First-principles data

At the PBE level, In2Mn5C3 (space group R-3m) shows an atomic volume of 11.9 Å³/atom. At the PBEsol level, Ba2AlTaO6 (space group P4/mmm) shows a calculated VBM–CBM gap of 0.93 eV. At the PBEsol level, AgCu2Al3 (space group Fmm2) (+1.6% biaxial strain in the (001) plane) shows a mean density of states in a window of roughly ±0.2 eV centred on EF of 0.306 states/eV per atom, a strain energy per atom of 3.605 meV/atom and a ⟨σ∥⟩ (tension positive) of 2.384 GPa. According to GFN1-xTB (tight binding), Al4NP2As (space group R3m) has a G_Hill of 31.53 GPa, a polycrystalline Young's modulus (Hill) of 82.45 GPa, a C11 of 122.2 GPa, a C12 of 51.63 GPa, a C13 of 40.43 GPa and a C33 of 132.5 GPa. According to r²SCAN, LiLaTa2O7 (space group I-4m2) has a hole effective mass (harmonic mean over directions) of 1.497 m_e. According to PBEsol, LiAsSe2 (space group R-3m) (remark: doubtful) has a hole effective mass (harmonic mean over directions) of 0.304 m_e. At the PBEsol level, Pb2ZnH6 (space group I4/mmm) shows a N(EF) of 0.151 states/eV per atom. According to LDA, CrNiCl3Br3 (space group R3) has a mean density of states in a window of roughly ±0.2 eV centred on EF of 0.793 states/eV per atom, a spin polarisation in the vicinity of the Fermi level of -58.84 % and a largest local magnetic moment (spin contribution) of 2.479 Bohr magnetons. According to r2SCAN+D3(BJ)-ATM, ordered Mg0.5Zn0.5O (space group P-3m1) (-2.4% strain applied along the [11-20] axis) has a hole effective mass (harmonic mean over directions) of 1.252 m_e, a strain energy per atom of 4.921 meV/atom and an axial stress under uniaxial loading (tensile positive) of -7.085 GPa. According to PBEsol, Ce2YLuO6 (space group P3m1) has a net magnetic moment μ of 0.20 μB per atom. At the PBE level, ordered Sn0.5Si0.5O2 (space group Cmmm) (-0.8% biaxial strain parallel to (100)) shows a strain energy per atom of 2.025 meV/atom and a ⟨σ∥⟩ (tension positive) of -3.934 GPa. When unstrained MoP (P-6m2) is measured, the density is 7.34 g/cm³. When unstrained MoP (WC type, hexagonal, P-6m2) is measured, a = 3.23, c = 3.207 Å. According to PBE, WC-type MoP (-2% biaxial strain parallel to (10-10)) has a lattice parameter c of 3.131 angstrom, a density of 7.424 g/cm³, a ⟨dNN⟩ of 2.433 angstrom, a shortest bond length from Mo to its first coordination sphere of 2.433 angstrom, a longest Mo bond length in the first coordination shell of 2.448 angstrom and a relative change in the (10-10) interplanar spacing of 1.693 %. According to GFN1-xTB (tight binding), WS2 (space group P63/mmc) (+3% strain applied along the [1-100] axis) has a strain energy per atom of 8.676 meV/atom and an axial stress under uniaxial loading (tensile positive) of 5.279 GPa. At the r²SCAN level, TlCdVF6 (space group P42nm) shows a largest local magnetic moment (spin contribution) of 1.860 Bohr magnetons. At the MACE-MPA-0 (machine-learned potential) level, FeGeSi (space group Fmmm) shows an atomic volume of 13.4 Å³/atom. According to PBE, Ga5AlP6 (space group Cm) (-2% strain applied along the [010] axis) has a lattice constant a of 12.93 angstrom, a unit-cell parameter b of 3.816 angstrom, a lattice parameter c of 11.10 angstrom, a density of 3.769 g/cm³, a ⟨dNN⟩ of 2.368 angstrom and a shortest bond length from P to its first coordination sphere of 2.364 angstrom. According to PET-OMat-S (machine-learned potential), Y2Sc2InN5 (space group R3m) has a lowest zone-center optical phonon frequency (negative if imaginary) of 81.85 cm^-1. According to PBEsol, ordered Hg0.5Zn0.5S (space group P63mc) (+2.4% strain applied along the [11-20] axis) has a lowest zone-center optical phonon frequency (negative if imaginary) of 24.68 cm^-1. At the vdW-DF2 level, GeSnO2 (space group P4mm) (remark: doubtful) shows a CBM effective mass of 0.61 m_e. At the r²SCAN level, Li5AgTe3 (space group P-62m) shows a CBM effective mass of 0.54 m_e. According to PBE, NdFe4Sb12 (space group Im-3) has an atomic volume of 22.8 Å³/atom. According to MACE-MPA-0 (machine-learned potential), NaLa2TaO6 (space group P21/c) has an atomic volume of 14.3 Å³/atom. At the MS2 level, ReMoSe4 (space group P-6m2) shows a mean density of states in a window of roughly ±0.2 eV centred on EF of 0.549 states/eV per atom, a spin polarisation in the vicinity of the Fermi level of 19.33 % and a largest local magnetic moment (spin contribution) of 0.423 Bohr magnetons. According to PBE+D3, Bi3Sb (space group Pm) (+1.5% strain applied along the [001] axis) has a strain energy per atom of 1.154 meV/atom and an axial stress under uniaxial loading (tensile positive) of 0.699 GPa.